Computed values

4H-CSi, Na substituting for C (Na_C), 4H structure at 300 K, Na relaxed to an interstitial-like position next to the vacant hexagonal carbon site, defect charge +3, 1×10²⁰ defects per cm³, relaxation time approximation excluding scattering by free carriers by r²SCAN + T-matrix and Boltzmann transport (remark: this method missed its lab check on dopants that give free carriers; the defect's scattering is probably a little low) -> phonon frequency at 50% cumulative lattice thermal conductivity 2.4 THz, phonon mean free path ℓ at which the normalised accumulated κ is 50% 1000 nm
diamond cubic Si, Au substitutional (Au_Si), BTE-RTA, T = 300 K, q = -1, n_def = 1e20 cm⁻³, carrier-phonon scattering not included by HSE06 (partly with r²SCAN force constants) + T-matrix and Boltzmann transport (remark: the same calculation in r2SCAN missed its lab check on dopants that give free carriers; rough, as its electronic state depends on the k-points; the force constants are rough) -> phonon frequency at 50% cumulative lattice thermal conductivity 3.6 THz, phonon mean free path ℓ at which the normalised accumulated κ is 50% 57 nm
cubic BAs (F-43m), P on As's site, neutral, 1e20 defects/cm³, 300 K, relaxation-time approximation by PBEsol (partly with r²SCAN force constants) + T-matrix and Boltzmann transport (remark: the same calculation in r2SCAN missed its lab check) -> phonon frequency at 50% cumulative lattice thermal conductivity 3.7 THz, phonon mean free path ℓ at which the normalised accumulated κ is 50% 380 nm
rutile SnO2 (P42/mnm), vacancy on O's site, charge +2, no free-carrier scattering, 1e20 defects/cm³, 300 K, relaxation-time approximation by PBEsol (partly with r²SCAN force constants) + T-matrix and Boltzmann transport (remark: the same calculation in r2SCAN missed its lab check on dopants that give free carriers; the defect's scattering is probably a little low; a lower structure may have been missed; this charge state may not be the stable one) -> phonon frequency at 50% cumulative lattice thermal conductivity 2.6 THz, phonon mean free path ℓ at which the normalised accumulated κ is 50% 52 nm
c-BN, O interstitial (O_i), neutral defects, 1 × 10²⁰ cm⁻³, 300 K, RTA by HSE06 (partly with r²SCAN force constants) + T-matrix and Boltzmann transport (remark: the same calculation in r2SCAN missed its lab check; from a small supercell, whose images affect the defect strongly) -> phonon frequency at 50% cumulative lattice thermal conductivity 6.6 THz, phonon mean free path ℓ at which the normalised accumulated κ is 50% 340 nm
GaInO4Zn (#160), vanadium substituting for Zn, ordered cell, defect charge +3, defect density 1e20 cm⁻³, relaxation time approximation at 300 K, scattering by free carriers not included by r²SCAN + T-matrix and Boltzmann transport (remark: this method missed its lab check on dopants that give free carriers; the defect's scattering is probably a little low; the real, disordered material conducts heat much less well) -> phonon frequency at 50% cumulative lattice thermal conductivity 1.3 THz, phonon mean free path ℓ at which the normalised accumulated κ is 50% 310 nm
cubic diamond (C), K substitutional (K_C), RTA at 300 K, q = +1, S = 2/2, n_def = 1×10²⁰ cm⁻³, without phonon–carrier scattering by PBEsol (partly with r²SCAN force constants) + T-matrix and Boltzmann transport (remark: the same calculation in r2SCAN missed its lab check on dopants that give free carriers; leaves out scattering by the defect's spin or reorientation; from a small supercell, whose images affect the defect strongly; rough, as it relaxed to another structure than r2SCAN's; that move may be an artifact of one k-point; rough, as its distortion may be an artifact of one k-point) -> phonon frequency at 50% cumulative lattice thermal conductivity 5.1 THz, phonon mean free path ℓ at which the normalised accumulated κ is 50% 650 nm
zinc-blende AlAs (F-43m), H on As's site, charge +2, H relaxed off the site, no free-carrier scattering, 1e20 defects/cm³, 300 K, relaxation-time approximation by r²SCAN + T-matrix and Boltzmann transport (remark: this method missed its lab check on dopants that give free carriers; the defect's scattering is probably a little low) -> phonon frequency at 50% cumulative lattice thermal conductivity 1.4 THz, phonon mean free path ℓ at which the normalised accumulated κ is 50% 330 nm
B3 AlP, O interstitial (O_i), BTE-RTA, T = 300 K, q = -2, n_def = 1e20 cm⁻³, carrier-phonon scattering not included by HSE06 (partly with r²SCAN force constants) + T-matrix and Boltzmann transport (remark: the same calculation in r2SCAN missed its lab check on dopants that give free carriers; the defect's scattering is probably a little low) -> phonon frequency at 50% cumulative lattice thermal conductivity 2.1 THz, phonon mean free path ℓ at which the normalised accumulated κ is 50% 380 nm
zinc-blende BP, As substituting for P (As_P), neutral defects, 1 × 10²⁰ cm⁻³, 300 K, RTA by HSE06 (partly with r²SCAN force constants) + T-matrix and Boltzmann transport (remark: the same calculation in r2SCAN missed its lab check) -> phonon frequency at 50% cumulative lattice thermal conductivity 3.6 THz, phonon mean free path ℓ at which the normalised accumulated κ is 50% 700 nm
zinc-blende AsIn, Si substituting for As (Si_As), BTE-RTA, T = 300 K, q = -1, n_def = 1e20 cm⁻³, carrier-phonon scattering not included by PBEsol (partly with r²SCAN force constants) + T-matrix and Boltzmann transport (remark: the same calculation in r2SCAN missed its lab check on dopants that give free carriers; the defect's scattering is probably a little low; the host's gap nearly or wholly closes in this functional) -> phonon frequency at 50% cumulative lattice thermal conductivity 0.97 THz, phonon mean free path ℓ at which the normalised accumulated κ is 50% 330 nm
zinc-blende InP, C substituting for P (C_P), BTE-RTA, T = 300 K, q = -1, n_def = 1e20 cm⁻³, carrier-phonon scattering not included by PBEsol (partly with r²SCAN force constants) + T-matrix and Boltzmann transport (remark: the same calculation in r2SCAN missed its lab check on dopants that give free carriers; the defect's scattering is probably a little low) -> phonon frequency at 50% cumulative lattice thermal conductivity 1.3 THz, phonon mean free path ℓ at which the normalised accumulated κ is 50% 590 nm
wurtzite AlN (#186), Cl substituting for N (Cl_N), neutral charge state, relaxed off-site Cl, defect density 1e20 cm^-3, relaxation time approximation at 300 K by r²SCAN + T-matrix and Boltzmann transport (remark: this method missed its lab check; the change in the bonds probably reaches beyond the atoms calculated) -> phonon frequency at 50% cumulative lattice thermal conductivity 5.0 THz, phonon mean free path ℓ at which the normalised accumulated κ is 50% 61 nm
beta-N4Si3, Mg interstitial (Mg_i), BTE-RTA, T = 300 K, q = +2, n_def = 1e20 cm⁻³, carrier-phonon scattering not included by r²SCAN + T-matrix and Boltzmann transport (remark: this method missed its lab check on dopants that give free carriers; the defect's scattering is probably a little low; this method makes the pure crystal's conductivity far too high; rough, as an atom is too loosely held to be harmonic) -> phonon frequency at 50% cumulative lattice thermal conductivity 4.5 THz, phonon mean free path ℓ at which the normalised accumulated κ is 50% 270 nm
zinc-blende AlSb, Ni interstitial (Ni_i), neutral defects, 1 × 10²⁰ cm⁻³, 300 K, RTA by r²SCAN + T-matrix and Boltzmann transport (remark: this method missed its lab check) -> phonon frequency at 50% cumulative lattice thermal conductivity 1.1 THz, phonon mean free path ℓ at which the normalised accumulated κ is 50% 490 nm
β-Ga2O3 (C2/m), N on O's site, threefold (two tetrahedral Ga neighbors) O site, neutral, 1 unpaired electron, 1e20 defects/cm³, 300 K, relaxation-time approximation by r²SCAN + T-matrix and Boltzmann transport (remark: this method missed its lab check; leaves out scattering by the defect's spin or reorientation) -> phonon frequency at 50% cumulative lattice thermal conductivity 2.3 THz, phonon mean free path ℓ at which the normalised accumulated κ is 50% 83 nm
zinc-blende GaAs (F-43m), Cl on As's site, charge +2, no free-carrier scattering, 1e20 defects/cm³, 300 K, relaxation-time approximation by r²SCAN + T-matrix and Boltzmann transport (remark: this method missed its lab check on dopants that give free carriers; the defect's scattering is probably a little low; rough, as a distortion around the defect is nearly unstable) -> phonon frequency at 50% cumulative lattice thermal conductivity 1.6 THz, phonon mean free path ℓ at which the normalised accumulated κ is 50% 61 nm
bixbyite In2O3 (Ia-3), Y on In's site, C2-symmetric In site, neutral, 1e20 defects/cm³, 300 K, relaxation-time approximation by r²SCAN + T-matrix and Boltzmann transport (remark: this method missed its lab check) -> phonon frequency at 50% cumulative lattice thermal conductivity 1.6 THz, phonon mean free path ℓ at which the normalised accumulated κ is 50% 130 nm
corundum (Al2O3), Ce substituting for Al (Ce_Al), BTE-RTA, T = 300 K, q = +1, n_def = 1e20 cm⁻³, carrier-phonon scattering not included by HSE06 (partly with r²SCAN force constants) + T-matrix and Boltzmann transport (remark: the same calculation in r2SCAN missed its lab check on dopants that give free carriers; the defect's scattering is probably a little low; may not be converged in the phonon mesh) -> phonon frequency at 50% cumulative lattice thermal conductivity 5.2 THz, phonon mean free path ℓ at which the normalised accumulated κ is 50% 29 nm
wurtzite GaN (P63mc), interstitial O, neutral, 1e20 defects/cm³, 300 K, relaxation-time approximation by HSE06 (partly with r²SCAN force constants) + T-matrix and Boltzmann transport (remark: the same calculation in r2SCAN missed its lab check) -> phonon frequency at 50% cumulative lattice thermal conductivity 3.8 THz, phonon mean free path ℓ at which the normalised accumulated κ is 50% 130 nm
diamond-cubic Ge, H substitutional (H_Ge), q = -3, H relaxed off-site to a vacancy–interstitial-like geometry, no electron–phonon scattering, defect density 1e20 cm⁻³, T = 300 K, relaxation time approximation by r²SCAN + T-matrix and Boltzmann transport (remark: this method missed its lab check on dopants that give free carriers; rough, as its electronic state depends on the k-points; rough, as an atom is too loosely held to be harmonic; sensitive to a small gap between the defect's levels) -> phonon frequency at 50% cumulative lattice thermal conductivity 0.85 THz, phonon mean free path ℓ at which the normalised accumulated κ is 50% 570 nm
wurtzite BeO (P63mc), S on O's site, neutral, 1e20 defects/cm³, 300 K, relaxation-time approximation by r²SCAN + T-matrix and Boltzmann transport (remark: this method missed its lab check) -> phonon frequency at 50% cumulative lattice thermal conductivity 8.7 THz, phonon mean free path ℓ at which the normalised accumulated κ is 50% 60 nm
3C-GaP, Co substituting for Ga (Co_Ga), RTA at 300 K, q = -1, S = 3/2, n_def = 1×10²⁰ cm⁻³, without phonon–carrier scattering by PBEsol (partly with r²SCAN force constants) + T-matrix and Boltzmann transport (remark: the same calculation in r2SCAN missed its lab check on dopants that give free carriers; the defect's scattering is probably a little low; leaves out scattering by the defect's spin or reorientation; the change in the bonds probably reaches beyond the atoms calculated) -> phonon frequency at 50% cumulative lattice thermal conductivity 1.9 THz, phonon mean free path ℓ at which the normalised accumulated κ is 50% 720 nm
zinc-blende Ge0.5Si0.5 (#216), N interstitial (N_i), ordered cell, defect charge -1, defect density 1e20 cm⁻³, relaxation time approximation at 300 K, scattering by free carriers not included by r²SCAN + T-matrix and Boltzmann transport (remark: this method missed its lab check on dopants that give free carriers; the real, disordered material conducts heat much less well) -> phonon frequency at 50% cumulative lattice thermal conductivity 1.5 THz, phonon mean free path ℓ at which the normalised accumulated κ is 50% 690 nm